Computed values

crystal, symmetry, system, method, remark, result
Al4CO4, Cmc21, +0.5% uniaxial strain along [001], r2SCAN, doubtful, harmonic mean of the directional hole effective masses 5.267 m₀
Ag2ZnSiTe4, I-42m, -, r2SCAN, -, harmonic mean of the directional hole effective masses 0.182 m₀
orthorhombic NO2TiY, I212121, -, MN15-L, -, harmonic mean of the directional hole effective masses 0.910 m₀
trigonal Cd2MgS6Zn3, P3m1, "+2% biaxial strain in the (11-20) plane, other dimensions held", r2SCAN, -, harmonic mean of the directional hole effective masses 0.615 m₀; E(ε) − E(0) 7.933 meV atom⁻¹; ⟨σ_∥⟩ (tension positive) 2.973 GPa
rhombohedral In4OP4Zn, R3m, -, r2SCAN, doubtful: the gap is so narrow that the bands may be inverted, harmonic mean of the directional hole effective masses 0.121 m₀
triclinic C2H7N3S2, P-1, at 3 GPa, r²SCAN+D3(BJ), doubtful: the cell may not be fully relaxed, harmonic mean of the directional hole effective masses 3.284 m₀
tetragonal digallium trisulfide, I41md, "+2% uniaxial strain along [001], other dimensions held", PBEsol, -, "harmonic mean of the directional hole effective masses 0.608 m₀; E(ε) − E(0) 1.177 meV atom⁻¹; uniaxial stress (+ tensile, − compressive) 1.027 GPa"
rhombohedral Mg2S5Se2Zn5, R3m, -, r2SCAN, -, harmonic mean of the directional hole effective masses 0.475 m₀
rhombohedral H6RhY, R-3m, -, PBEsol, -, harmonic mean of the directional hole effective masses 0.222 m₀
orthorhombic Hf3NiPt2Si3, Imm2, -, TASK, -, harmonic mean of the directional hole effective masses 0.511 m₀
hexaiodobenzene (periodobenzene), -, -, HSE06+D3, doubtful, harmonic mean of the directional hole effective masses 2.580 m₀
monoclinic Al3GaSe6, Cm, +1.5% biaxial strain in the (001) plane, MGGAC, -, harmonic mean of the directional hole effective masses 0.739 m₀
triclinic C8H6F4, P-1, -, EV93, doubtful, harmonic mean of the directional hole effective masses 5.928 m₀
trigonal barium zinc oxide, P3121, -2.4% biaxial strain in the (10-10) plane, optB88-vdW, doubtful, harmonic mean of the directional hole effective masses 2.582 m₀
monoclinic Cd2Mg2Se3Te, C2, -, PBEsol, -, harmonic mean of the directional hole effective masses 0.325 m₀; modulus of rigidity (Hill average) 14.35 GPa; aggregate Young's modulus Y (VRH) 39.05 GPa; VRH Poisson's ratio 0.360; polycrystalline longitudinal sound velocity 3.774 km s⁻¹
tetragonal MgN4WZn2, I-42m, -, mBJ, -, harmonic mean of the directional hole effective masses 0.966 m₀